rSCAN gives fcc Kr [#225] (remark: doubtful) a direction-averaged hole mass m_h (harmonic mean) of 2.050 m₀.

r²SCAN+D3(BJ) gives Mg2In2S3Te2 [P-3m1] a direction-averaged hole mass m_h (harmonic mean) of 0.300 m₀.

r2SCAN gives GeO2 [Ama2] a direction-averaged hole mass m_h (harmonic mean) of 4.603 m₀ and a median of the optical transition energies of 11.00 eV.

LAK gives AlInN3Sc [#156] (-1.2% uniaxial deformation along [0001]) a direction-averaged hole mass m_h (harmonic mean) of 0.633 m₀.

GFN1-xTB (tight binding) gives α-N4Si3 (sheared by +3.6% between the [0001] and [11-20] axes) (remark: doubtful) a direction-averaged hole mass m_h (harmonic mean) of 2.480 m₀.

TASK predicts that Cl4S2Sb4SeTe [#8] has a direction-averaged hole mass m_h (harmonic mean) of 1.480 m₀.

PBEsol predicts that tetragonal SrSnO3 [I4/mcm] (remark: doubtful) has a direction-averaged hole mass m_h (harmonic mean) of 1.910 m₀.

GFN1-xTB (tight binding) predicts that AlB4N5 [#82] (+3% uniaxial deformation along [001]) has a direction-averaged hole mass m_h (harmonic mean) of 0.905 m₀, an elastic strain energy of 8.367 meV atom⁻¹ and a tension-positive uniaxial stress of 13.01 GPa.

PBEsol predicts that Al2Ga3In2P7 [#160] (-0.75% uniaxial deformation along [1-100]) has a direction-averaged hole mass m_h (harmonic mean) of 0.287 m₀, an elastic strain energy of 0.462 meV atom⁻¹ and a tension-positive uniaxial stress of -0.859 GPa.

r²SCAN+D3(BJ) gives C6H17BiN2O5 [#2] (remark: doubtful) a direction-averaged hole mass m_h (harmonic mean) of 7.257 m₀.

PBEsol gives CaCl4Pd [#140] a direction-averaged hole mass m_h (harmonic mean) of 1.839 m₀.

vdW-DF3-opt1 predicts that N [#63] (at p = 1.5 GPa) (remark: doubtful) has a direction-averaged hole mass m_h (harmonic mean) of 4.009 m₀.

AM05 gives BrCdClFK [#1] (remark: doubtful) a direction-averaged hole mass m_h (harmonic mean) of 4.275 m₀.

r2SCAN gives CaO8Rb2Se2 [#166] (-1.5% isotropic strain within the (0001) plane) (remark: doubtful) a direction-averaged hole mass m_h (harmonic mean) of 3.682 m₀.

rev-vdW-DF2 gives ClGeH3 [#36] (at p = 1 GPa) (remark: doubtful) a direction-averaged hole mass m_h (harmonic mean) of 1.194 m₀.

rev-vdW-DF2 predicts that Cl3Si [#148] (remark: doubtful) has a direction-averaged hole mass m_h (harmonic mean) of 2.466 m₀.

HSEsol predicts that HgMg3Se4 [#25] (lattice parameters set to Cd3HgSe4 values) (remark: doubtful) has a direction-averaged hole mass m_h (harmonic mean) of 0.699 m₀.

HSE06 gives a freestanding sheet of Cl2Mg (+1% in-plane biaxial strain) (remark: doubtful) a direction-averaged hole mass m_h (harmonic mean) of 1.017 m₀.

GLLB-SC gives Ge2SeTe [#31] (+2.4% isotropic strain within the (010) plane) a direction-averaged hole mass m_h (harmonic mean) of 0.383 m₀.

AM05 predicts that K2Li2HfSe4 [C2/m] (remark: doubtful) has a direction-averaged hole mass m_h (harmonic mean) of 0.527 m₀.

PBEsol gives BeMn3Te4 [#115] (+0.75% uniaxial deformation along [110]) a direction-averaged hole mass m_h (harmonic mean) of 0.699 m₀, a largest local magnetic moment (spin contribution) of 4.090 μB, an elastic strain energy of 0.111 meV atom⁻¹ and a tension-positive uniaxial stress of 0.190 GPa.

TASK predicts that Se [#20] (-3% [010] uniaxial strain, lateral dimensions fixed) has a direction-averaged hole mass m_h (harmonic mean) of 0.820 m₀. Experimentally, unstrained Se (trigonal, P3121) has a hole mass of 1.4 m_e (density-of-states).

PBEsol gives double perovskite La2LiNbO6 (+1% uniaxial deformation along [001]) (remark: doubtful: two programs disagree under PBEsol) a direction-averaged hole mass m_h (harmonic mean) of 1.591 m₀.

r2SCAN predicts that Cl2HgPb2S2 [#12] (biaxially strained by +3% in the (001) plane, cell otherwise fixed) has a direction-averaged hole mass m_h (harmonic mean) of 1.787 m₀, an elastic strain energy of 9.920 meV atom⁻¹ and a mean in-plane stress (negative in compression) of 1.768 GPa.